DFT results

Q: What does DFT-r2SCAN give for trigonal Zn4Ta2O9 (P-3c1)?
A: The Ta–O nearest-neighbor distance is 1.89 Å and the Zn–O nearest-neighbor distance is 1.99 Å.

Task: estimate the DFT-r2SCAN result for monoclinic LiPb2B5O10 (P21/m).
Answer: B–O nearest-neighbor distance 1.34 Å, Li–O nearest-neighbor distance 1.83 Å and Pb–O nearest-neighbor distance 2.31 Å

Q: What does DFT-r2SCAN give for orthorhombic Y2Si3 (Cmcm)?
A: The Si–Si nearest-neighbor distance is 2.31 Å and the Y–Si nearest-neighbor distance is 2.92 Å.

Task: estimate the DFT-r2SCAN result for rhombohedral Nb4VSn2 (R-3m).
Answer: Nb–V nearest-neighbor distance 2.69 Å, Nb–Nb nearest-neighbor distance 2.76 Å and Nb–Sn nearest-neighbor distance 2.87 Å

Q: What does DFT-r2SCAN give for Mg3Ag2Au2 (C2/m)?
A: The Mg–Au nearest-neighbor distance is 2.78 Å and the Ag–Ag nearest-neighbor distance is 2.82 Å.

Q: What does DFT-r2SCAN give for rhombohedral MgSn2 (R-3m)?
A: The Sn–Sn nearest-neighbor distance is 3.01 Å and the Mg–Sn nearest-neighbor distance is 3.06 Å.

Q: What does DFT-r2SCAN give for rhombohedral Cu3Pd3Se8 (R-3m)?
A: The Cu–Se nearest-neighbor distance is 2.38 Å and the Pd–Se nearest-neighbor distance is 2.52 Å.

Q: What does DFT-r2SCAN give for tetragonal Mg3CrAu12 (P4/mmm)?
A: The Au–Au nearest-neighbor distance is 2.89 Å, the Cr–Au nearest-neighbor distance is 2.89 Å and the Mg–Au nearest-neighbor distance is 2.89 Å.

Task: estimate the DFT-r2SCAN result for monoclinic Ac5O4(SeO3)2Cl3 (C2/m).
Answer: Se–O nearest-neighbor distance 1.68 Å, Ac–O nearest-neighbor distance 2.47 Å, Cl–O nearest-neighbor distance 3.17 Å and Ac–Cl nearest-neighbor distance 3.18 Å

Q: What does r2SCAN+U give for cubic AgCu3Cr4O12 (Im-3)?
A: The Cu–O nearest-neighbor distance is 1.85 Å, the Cr–O nearest-neighbor distance is 1.94 Å and the Ag–O nearest-neighbor distance is 2.61 Å.

Task: estimate the DFT-r2SCAN result for tetragonal Ba2CaZn3Ge4 (P-4m2).
Answer: Zn–Ge nearest-neighbor distance 2.55 Å, Ca–Ge nearest-neighbor distance 2.86 Å and Ba–Zn nearest-neighbor distance 3.49 Å

Task: estimate the DFT-r2SCAN result for Tb3In5S12 (P21/m).
Answer: In–S nearest-neighbor distance 2.46 Å and Tb–S nearest-neighbor distance 2.72 Å